Crystal & Symmetry & Method & Result & experimental value \\
\hline
Y$_2$CdS$_4$ thiospinel & - & DFT (r2SCAN) & calculated density 3.91 g/cm³; E$_{compound}$ − E$_{competing}$ phases -2 meV atom⁻¹; atomization energy per atom 4.97 eV per atom & density 3.94 g/cm³ (spinel, X-ray density) \\
CsRh$_2$As$_2$ & I4/mmm & DFT (r2SCAN) & calculated density 6.76 g/cm³; E$_{compound}$ − E$_{competing}$ phases -142 meV atom⁻¹; atomization energy per atom 4.19 eV per atom; DOS(E$_F$) 0.29 per eV per atom & - \\
SiAs$_4$S$_8$ & F$\bar{4}$3m & r²SCAN+rVV10 & calculated density 3.42 g/cm³; E$_{compound}$ − E$_{competing}$ phases 80 meV atom⁻¹; atomization energy per atom 3.43 eV per atom & - \\
CsCu$_2$NbTe$_4$ & Pna2$_1$ & r²SCAN+rVV10 & calculated density 5.65 g/cm³; E$_{compound}$ − E$_{competing}$ phases -15 meV atom⁻¹; atomization energy per atom 3.82 eV per atom & - \\
Ta$_8$Mn & I4/mmm & DFT (r2SCAN) & calculated density 15.85 g/cm³; E$_{compound}$ − E$_{competing}$ phases 62 meV atom⁻¹; atomization energy per atom 7.41 eV per atom; DOS(E$_F$) 1.10 per eV per atom & - \\
CaZnGe & P6$_3$/mmc & DFT (r2SCAN) & calculated density 4.56 g/cm³; atomization energy per atom 3.10 eV per atom; DOS(E$_F$) 0.096 per eV per atom & - \\
CeNi$_2$Si$_2$ & I4/mmm & DFT (r2SCAN) & calculated density 6.78 g/cm³; E$_{compound}$ − E$_{competing}$ phases 15 meV atom⁻¹; atomization energy per atom 5.33 eV per atom; DOS(E$_F$) 0.75 per eV per atom & - \\
AgCuZnGeTe4 & I-4 & r²SCAN+rVV10 & calculated density 6.00 g/cm³; E$_{compound}$ − E$_{competing}$ phases 25 meV atom⁻¹; atomization energy per atom 3.06 eV per atom & - \\
Nb$_7$Ni$_6$ & R$\bar{3}$m & DFT (r2SCAN) & calculated density 8.94 g/cm³; E$_{compound}$ − E$_{competing}$ phases -6 meV atom⁻¹; atomization energy per atom 5.82 eV per atom; DOS(E$_F$) 0.94 per eV per atom & - \\
Y$_3$CoO$_6$ & Cmc2$_1$ & r²SCAN+rVV10 & calculated density 5.34 g/cm³; E$_{compound}$ − E$_{competing}$ phases 52 meV atom⁻¹; atomization energy per atom 6.76 eV per atom & - \\
InMo$_3$Te$_3$ & P6$_3$/m & DFT (r2SCAN) & calculated density 7.10 g/cm³; E$_{compound}$ − E$_{competing}$ phases -4 meV atom⁻¹; atomization energy per atom 4.02 eV per atom & - \\
TiHSe & P-6m2 & r²SCAN+rVV10 & calculated density 5.79 g/cm³; atomization energy per atom 4.14 eV per atom; DOS(E$_F$) 0.561 per eV per atom & - \\
InAl$_2$P$_3$ & Cc & DFT (r2SCAN) & calculated density 3.29 g/cm³; E$_{compound}$ − E$_{competing}$ phases 3 meV atom⁻¹; atomization energy per atom 3.92 eV per atom & - \\
La$_4$B$_6$O$_{15}$ & C2/c & DFT (r2SCAN) & calculated density 5.33 g/cm³; E$_{compound}$ − E$_{competing}$ phases 23 meV atom⁻¹; atomization energy per atom 7.00 eV per atom & - \\
BaNb$_5$O$_8$ & P4/m & DFT (r2SCAN) & calculated density 6.71 g/cm³; E$_{compound}$ − E$_{competing}$ phases -3 meV atom⁻¹; atomization energy per atom 6.79 eV per atom; DOS(E$_F$) 0.13 per eV per atom & - \\
ZnZr$_{32}$Te$_{31}$ & Cm & DFT (r2SCAN) & calculated density 7.30 g/cm³; E$_{compound}$ − E$_{competing}$ phases 50 meV atom⁻¹; atomization energy per atom 4.94 eV per atom; DOS(E$_F$) 0.41 per eV per atom & - \\
CaLu$_2$Te$_4$ & P2/m & DFT (r2SCAN) & calculated density 6.35 g/cm³; E$_{compound}$ − E$_{competing}$ phases 9 meV atom⁻¹; atomization energy per atom 4.49 eV per atom & CaLu2Te4 (rhombohedral): density 6.42 g/cm³ \\
NaMgBO$_3$ & C2/c & DFT (r2SCAN) & calculated density 2.97 g/cm³; E$_{compound}$ − E$_{competing}$ phases -5 meV atom⁻¹; atomization energy per atom 5.54 eV per atom & - \\
Zn(C$_4$H$_6$N$_2$)(HPO$_3$) & P2$_1$2$_1$2$_1$ & r²SCAN+rVV10 & calculated density 2.14 g/cm³; E$_{compound}$ − E$_{competing}$ phases 167 meV atom⁻¹; atomization energy per atom 4.56 eV per atom & - \\
Mg2CdZn2S5 & I-4m2 & DFT (r2SCAN) & calculated density 3.43 g/cm³; E$_{compound}$ − E$_{competing}$ phases 26 meV atom⁻¹; atomization energy per atom 3.42 eV per atom & - \\
Dy$_2$InTe & Cmcm & DFT (r2SCAN) & calculated density 8.31 g/cm³; E$_{compound}$ − E$_{competing}$ phases -25 meV atom⁻¹; DOS(E$_F$) 0.45 per eV per atom & - \\
Sr$_3$Ga$_3$SbSi$_2$O$_{14}$ & P321 & DFT (r2SCAN) & calculated density 4.79 g/cm³; E$_{compound}$ − E$_{competing}$ phases -40 meV atom⁻¹; atomization energy per atom 5.56 eV per atom & - \\
MgGaAlTe$_4$ & I$\bar{4}$ & DFT (r2SCAN) & calculated density 4.57 g/cm³; E$_{compound}$ − E$_{competing}$ phases 1 meV atom⁻¹; atomization energy per atom 3.12 eV per atom & - \\
wolframite-type InVO4 & P2/c & r²SCAN+rVV10 & calculated density 5.85 g/cm³; E$_{compound}$ − E$_{competing}$ phases 29 meV atom⁻¹; atomization energy per atom 5.45 eV per atom & InVO4 (phase not stated): density 4.61 g/cm³ (crystalline phase) \\